Simulation summary

Crystal; Space group; System; Theory; Remark; Result
Co diffusion along the coincidence interface between Cu (111) and the Al-terminated (0001) face of α-Al2O3; -; matched at 13:4 surface cells, rotated by 13.9°, Al2O3 strained by -4.2% and -4.2%; RPBE; "the same calculation in r2SCAN missed its lab check; an idealized interface; the cell's two interfaces act on each other across the thin layer"; "excess energy of Co on a substitutional site over the most favorable Co configuration there 0.00 eV; energy of the Co interstitial/interstitialcy relative to the lowest-energy Co configuration there 0.54 eV"
isolated Ta adatom on Pd(111) at an A step (square microfacet); -; -; r²SCAN+rVV10; "this method missed its lab check on barriers; the adatom is metastable, as it's lower once it enters or rearranges the surface; the slab's magnetism may be an artefact"; "Ea for hopping along the step foot 0.866 eV; ES barrier for descent by hopping, E_saddle(step) − E_saddle(terrace) 1.685 eV; Ehrlich–Schwoebel barrier for exchange (step-descent saddle energy minus terrace saddle energy) 0.205 eV"
Ru(Me-amd)2(CO)2 adsorbed on Al-terminated RuAl(100) precovered with 2.5 CH3 per nm²; -; 1.61 nm² cell, Me-amd: N,N'-dimethylacetamidinate; rev-vdW-DF2; -; "shortest interfacial N–Al bond, adsorbate N to surface Al 2.02 Å; shortest interfacial O–Al bond, adsorbate O to surface Al 1.96 Å; shortest interfacial C–Al bond, adsorbate C to surface Al 2.05 Å; maximum Ru–N bond distance in the adsorbate 2.34 Å; maximum C–N bond distance in the adsorbate 1.49 Å; maximum C–C bond distance in the adsorbate 1.51 Å"
Ru; P63/mmc; randomly placed Ar atoms on Ru sites, 3.1 per 100 lattice sites; DFT-PBEsol; -; Fermi-level DOS per atom 0.84 states/(eV atom)
hexagonal La2O3; P-3m1; interstitial Pd; DFT-r2SCAN; -; palladium Bader net charge at a total defect charge of -2 -0.79 e
near-interfacial silicon vacancy in a SiO2/Si0.75Ge0.25 heterostructure ((110) orientation, Si0.75Ge0.25 strained in plane to match silicon); -; 6.5 Å into the Si0.75Ge0.25 from interface 2, at a site bonded to 2 Ge + 2 Si; DFT-HSE06; "one site in one model; a nearby site is lower; a lower state of another sort isn't counted; the defect moves or rebonds away from this site; this method missed its lab check"; disproportionation energy U_eff for 2 D^q → D^(q+1) + D^(q−1), q = -2 0.22 eV
gallium vacancy near the interface of SiO2 with the two polar faces of GaN; -; 0.6 Å into the GaN from interface 1, the Ga face, (0001), of GaN against SiO2, at a site bonded to 3 N + 1 O, Fermi level at the VBM of GaN, against α-Ga; DFT-r2SCAN; "one site in one model; a nearby site is lower; a lower state of another sort isn't counted; includes a wider rearrangement of the stack; not checked against measurements"; "defect formation energy in charge state -1 8.19 eV; defect formation energy in charge state -3 12.11 eV"
alpha-Al2O3; R-3c; As on O's site, net spin 0 μB at charge +3 and 1 μB at charge +2, in a metastable form at charge +3; DFT-r2SCAN; "it has rearranged away from the named sites; one charge is never the lowest (negative U); such energies were too low in their lab check"; "vertical photoluminescence energy for electron capture at charge +3 2.85 eV; vertical optical ionization energy, electron to the conduction band, initial charge state +2 6.82 eV; vertical photoluminescence energy for hole capture at charge +2 0.33 eV; vertical photoionization energy for hole emission from charge state +3 4.30 eV"
a bilayer of MoSiGeN4 (N-Si-N-Mo-N-Ge-N from the bottom) on MoSiGeN4 (N-Ge-N-Mo-N-Si-N from the bottom) in AbBcBbA BaAcAaB stacking; -; sites lettered from the bottom, anions in capitals; DFT (LDA); not checked against measurements; "vacuum-aligned VBM (upper-side vacuum) -5.853 eV; CBM energy referenced to the top-surface vacuum level -4.557 eV"
a-In-Ga-O (cation ratio In:Ga = 1:1); -; Ga atom (bonded to 4 O at 1.85 to 1.90 Å) (the lower in coupling of 2 such), defect-free, quenched sample 7; r²SCAN with semicore states; "such values missed their lab check; a learned potential made the glass"; ⁷¹Ga quadrupole coupling constant (C_Q) 14.0 MHz
β-Si3N4(0001) functionalized with NH2 at 6.0/nm² and NH at 6.0/nm²; -; band of the symmetric N-C stretch of CH3 bonded to N (one mode per cell) at the reacting site after the step N-Hf(NH2)(NMe2)2* + NH3 → N-Hf(NH2)2(NMe2)* + HNMe2 (earlier: Hf(NMe2)4 binds at N-H and loses NMe2 as HNMe2, then NH3 replaces the grafted group's NMe2 with NH2, releasing HNMe2), 1.5 nm² cell; rev-vdW-DF2; "such values missed their lab check in r2SCAN+rVV10; the product may have lower forms"; harmonic frequency 948 cm⁻¹
β-Ga2O3; -; Pd_Ga defect, charge 0, spin 1/2, on the Ga site with 6 O at a mean 2.00 Å, about C1 symmetry, nucleus: O with 3 Ga at 1.88 to 2.13 Å and 1 Pd at 2.00 Å, 2.0 Å from the atom with the most spin; DD-PBE0 on HSE06 geometries; -; "isotropic ¹⁷O HFCC -11.2 MHz; axial component of the ¹⁷O hyperfine tensor, (A∥ − A_iso)/2 -2.55 MHz; spin density integrated over the atom's Voronoi cell 0.009 electrons"
single Ru adatom on Ta(110) with 0.25 ML Pb substituted into the top layer; -; -; transition-state theory on RPBE with r²SCAN+rVV10's prefactor; "not checked against measurements; the added element's arrangement is assumed; the prefactor is assumed, and may be tenfold off"; "per-path rate constant for adatom exchange with a surface atom at 25 °C 2.7 s⁻¹; per-path rate constant for adatom exchange with a surface atom at 100 °C 680 s⁻¹; per-path rate constant for adatom exchange with a surface atom at 250 °C 380000 s⁻¹; per-path rate constant for adatom exchange with a surface atom at 400 °C 1.3e+07 s⁻¹"
Ge(100)-(2×1):H (one H per dimer atom) with 1.6 O per nm² adsorbed; -; reaction H2O(g) → O(surface) + H2(g), 1.28 nm² cell; r²SCAN+rVV10; "this method missed its lab check on metals; a rebuilt layer, which a real surface needn't reach"; average reaction energy from zero to this coverage -0.14 eV
perovskite-type SrTiO3 in which lead replaces 1 of the strontium atoms in 8 formula units; -; stress-free, space group R3; DFT (LDA); not checked against measurements; calculated Eg 2.06 eV
rutile GeO2; -; Cd_Ge defect, charge -1, spin 1/2, about D2h symmetry, nucleus: Ge with 6 O at 1.85 to 1.91 Å, 3.45 Å from the atom with the most spin, mean of 4 alike; DD-PBE0 on HSE06 geometries; the isotropic part lacks core polarization; "⁷³Ge Fermi contact hyperfine interaction 3.96 MHz; uniaxial part (A∥ − A_iso)/2 of the Ge-73 hyperfine tensor -0.14 MHz"
the aqueous cleavage of the Si-Cl bond of Si(SiH3)3-Cl (a cluster model of silicon after a halogen's etch) by OH⁻; -; 2 further explicit waters, etchant at 1 mol/L, direct path with no adduct; PBE0-D3(BJ)/SMD//B3LYP-D4; "this method missed its lab check; no saddle was found, so a constrained structure stands in for it"; free energy of activation (ΔG‡) measured from the separate reactants for Si-Cl bond rupture accompanied by Si-O bond formation and hydrogen transfer at 25 °C 38.0 kJ mol⁻¹
gaseous W(CO)5(SMe2); -; name: pentacarbonyl(dimethyl sulfide)tungsten; ωB97M-V//ωB97X-D3(BJ); not checked against measurements; "first vertical ionization energy 7.36 eV; electron affinity (vertical) 0.14 eV; adiabatic electron affinity (optimised anion fragmented but still loosely held together) 0.71 eV; anion VDE (anion is a weakly bound complex of fragments) 2.46 eV"
cubic Mo; Im-3m; freestanding 1.18-nm-thick (111)-oriented thin film, 13 atomic layers, with 5.8 N atoms/nm² adsorbed in an ordered layer on the top face, 300 K, current along [10-1], by projection on atomic spheres; DFT-r2SCAN; -; "layer-resolved ballistic conductance fraction (layer 6 from the top) 6.5 %; layer-resolved ballistic conductance fraction (layer 7 from the top) 5.3 %; layer-resolved ballistic conductance fraction (layer 8 from the top) 6.9 %; layer-resolved ballistic conductance fraction (layer 9 from the top) 4.9 %; layer-resolved ballistic conductance fraction (layer 10 from the top) 5.9 %; layer-resolved ballistic conductance fraction (layer 11 from the top) 9.6 %"
SiHCl3 on Si0.5Ge0.5(100) whose Si–Ge dimers carry OH on Si and H on Ge, alternating sides along the row; -; coverage 0.82 per nm², reacted: split into SiOHCl3 (with OH from the surface, unbound) and H (on Si), 1 Si-H bond opened; HSE06-D3//r²SCAN+rVV10; "not checked against measurements; one random arrangement of the alloy; other products may be lower"; adsorption energy with surface reaction, referenced to the gas-phase molecule (exothermic negative) -1.10 eV
bare TiN(100); -; "surface N atom (bonded to 5 Ti, and to Si of the adsorbate; 0.3 Å above the adsorbate-free surface's top heavy atom) beside intact adsorbed Si(OEt)4, coverage 0.86 per nm²"; RPBE ΔSCF on r²SCAN+rVV10 geometries; "its lab check passed, but had no case like this; the hole is probably overscreened in this small cell"; "N 1s core-level binding energy relative to EF (calibrated against one experimental peak) 397.20 eV; XPS chemical shift of N 1s from the substrate component -0.02 eV"
tetragonal Ta4N3; I4/mmm; C_i defect, under 1 bar each of CH4 and H2, if no compound forms; RPBE on rescaled r²SCAN geometries; not checked against measurements; log10 of the equilibrium concentration of dissolved C in atoms per host atom at 100 °C -5.1
ZnO(0001) (wurtzite, hydroxylated, 5.6 bridging OH/nm²); -; "surface Zn atom (bonded to 4 O; 1.3 Å below the adsorbate-free surface's top heavy atom; one of 2 alike) beside intact adsorbed BF3, coverage 0.92 per nm²"; PBEsol ΔSCF on r²SCAN+rVV10 geometries; "its lab check passed, but had no case like this; the slab has an unscreened polarization field; the slab's own field lowers the top's lines by roughly 0.2 eV against the substrate's; its calibration, in a metal, may not carry over; a bond of the surface opens"; binding energy Eb of the zinc 2p3/2 level with respect to the vacuum level of the surface without adsorbates (calibrated to one measured line) 1024.40 eV
amorphous In-Ga-Zn oxide (In:Ga:Zn = 5:1:6); -; "O atom (bonded to 1 In and 3 Zn; 3.72 Å from the defect) at interstitial H (charge +1; as a hydroxyl; nearest metals Zn at 2.4 Å, Zn at 2.4 Å, In at 2.6 Å, Ga at 2.7 Å and In at 2.9 Å)"; HSE06 on r²SCAN geometries; "such values missed their lab check; a learned potential made the glass"; ¹⁷O C_Q 1.44 MHz
cubic ZrC; Fm-3m; in tension along [110], other stresses relaxed; DFT-r2SCAN; past the first instability in r2SCAN; "ε_trans along [001] at ε_axial = +15% -2.9 %; ε_trans along [001] at ε_axial = +17.5% -3.3 %; ε_trans along [001] at ε_axial = +20% -3.8 %; ε_trans along [001] at ε_axial = +22.5% -4.2 %; ε_trans along [001] at ε_axial = +25% -4.6 %; ε_trans along [001] at ε_axial = +27.5% -4.9 %"
P21/c-phase HfO2 with 6.25% of the cation sites taken by Al and 3.12% of the anion sites taken by H; -; stress-free, one quasi-random Hf30Al2O62H2 cell; DFT-HSE06; not checked against measurements; calculated Eg (counting any defect levels) 5.47 eV
amorphous Al2O3 sandwiched between Mo(110) electrodes with 6.2 additional O atoms/nm²; -; "interstitial B (1.2 Å outside the electrode's outer plane; nearest its centre are B at 0.0 Å, O at 1.4 Å and Mo at 2.2 Å) in a stack"; PBEsol on r²SCAN geometries; "atoms' shifts narrowly missed their lab check; one small model of the interface; the stack has a lower, rebuilt form; includes a wider rearrangement of the stack; atoms move off their sites"; "defect-induced initial-state O 1s core-level shift for one atom 3.0 Å from the defect center -0.03 eV; defect-induced initial-state O 1s core-level shift for one atom 3.1 Å from the defect center -0.47 eV; initial-state contribution to the defect-induced O 1s binding-energy shift ΔEB of an individual atom 3.3 Å from the defect center (algebraically lower of 2 distinct shifts at that distance) -0.72 eV; defect-induced O 1s core-level binding energy shift (initial-state approximation, single atom at 3.3 Å from the defect centre, higher-valued of 2 groups there) -0.12 eV; defect-induced initial-state Al 2p core-level shift for one atom 3.4 Å from the defect center 0.17 eV; defect-induced initial-state O 1s core-level shift for one atom 3.5 Å from the defect center 0.13 eV"
ordered Hf0.5Zr0.5O2; Pc; C_O defect, on the O site with 2 Hf + 2 Zr neighbours at a mean 2.19 Å, net spin 1 μB at charge +5 and 0 μB at charge +4; DD-r²SCAN + one-dimensional multiphonon theory with HSE06 coupling; "it has rearranged away from the named sites; one charge is never the lowest (negative U); an unsure charge correction; a lower structure may be missing; the host also self-traps holes; the repulsion is overstated; such values missed their lab check badly, and real capture can be far faster"; hole-capture cross section of the +4 charge state at 300 K, direct multiphonon process 2.3e-21 cm²
a-In–Ga–Zn–O with cation ratio In:Ga:Zn = 4:1:1; -; "Ga atom (neighbours O at 1.89, 1.91, 1.93 and 2.05 Å; nearest metal Ga at 2.86 Å; 1.9 Å from the defect) with the most spin in its sphere at an O vacancy with one H 2.0 Å away (charge 0; as H on metal; the missing O was bonded to 3 In and 1 Zn; the metals nearest to the vacant site are In at 1.9 Å, Ga at 1.9 Å, In at 2.5 Å, In at 3.0 Å and Zn at 3.0 Å)"; DFT-r2SCAN; "a learned potential made the glass; the structure isn't a minimum in HSE06; it may ionize in a larger cell; this form is never the stable one in HSE06"; "s-orbital spin population in the atom's PAW sphere 0.060 electrons; p-projected spin density integrated over the atomic PAW sphere 0.079 electrons; d contribution to the atomic spin moment inside the PAW sphere 0.010 electrons"
isolated Bi adatom on Al(111) at an A step (square microfacet); -; -; transition-state theory on RPBE with r²SCAN+rVV10's prefactor; the same calculation in r2SCAN+rVV10 missed its lab check on barriers; "per-path rate constant for adatom hopping on the terrace at 25 °C 1.7e+09 s⁻¹; per-path rate constant for adatom hopping on the terrace at 100 °C 6.5e+09 s⁻¹; per-path rate constant for adatom hopping on the terrace at 250 °C 3e+10 s⁻¹"
LaF3(0001); -; ligand transfer F* + SnCl4 → Cl* + SnFCl3, which hands Cl to a top La atom (originally bonded to 9 F), 1.33 nm² cell; r²SCAN+rVV10; not checked against measurements; "adsorption energy E_ads prior to reaction, with negative values for exothermic adsorption -1.29 eV; reaction energy from the separated reactants to the separated products 0.17 eV; energy of the adsorbed product state with respect to the separated reactants -1.19 eV; energy to desorb the gaseous product 1.36 eV"
the reaction Rh(CH2CHCHCH2)(Cp)* + O* → Rh(Cp)* + CH2CHCHCH2O* on Rh(211) precovered with 7.9 O per nm²; -; 1.78 nm² cell; rev-vdW-DF2; the layer rearranges into a higher form than its reference, and a lower one may exist; "rhodium-carbon distance in the activated complex (bond being broken) 3.19 Å; C-O separation at the saddle point for the nascent bond 2.15 Å; transition-state imaginary-mode wavenumber with immobile slab atoms, sign dropped 282 cm⁻¹; total net Bader charge of the adsorbed species in the TS geometry -0.13 e; zero-point vibrational energy correction to the forward reaction barrier -0.02 eV"